{"formula": "OH-terminated α-cristobalite SiO2(101) with 4.9 OH nm⁻² as single silanols", "case": "reaction O-TaCl2(OH)2* + H2O → O-TaCl(OH)3* + HCl (co-reactant's ligand exchange; following O-H* + TaCl5 → O-TaCl4* + HCl and then O-TaCl4* + H2O → O-TaCl3(OH)* + HCl and then O-TaCl3(OH)* + H2O → O-TaCl2(OH)2* + HCl; the grafted Ta is bonded to one O and one OH of the surface), 1.63 nm² cell", "xc": "transition-state theory on rev-vdW-DF2//r2SCAN+rVV10", "remark": "r2SCAN+rVV10 missed its lab check on barriers; the products lie above the transition state; the saddle may be that of another motion", "log10(r/s⁻¹) per free site from the gas at 1 Torr and 100 °C": 1.7, "log10(r/s⁻¹) per free site from the gas at 1 Torr and 200 °C": 1.8, "log10(r/s⁻¹) per free site from the gas at 1 Torr and 300 °C": 1.9, "log10(r/s⁻¹) per free site from the gas at 1 Torr and 400 °C": 1.9, "base-10 logarithm of the forward reaction rate constant (s⁻¹) from the adsorbed complex at 100 °C": 3.2, "base-10 logarithm of the forward reaction rate constant (s⁻¹) from the adsorbed complex at 200 °C": 5.3}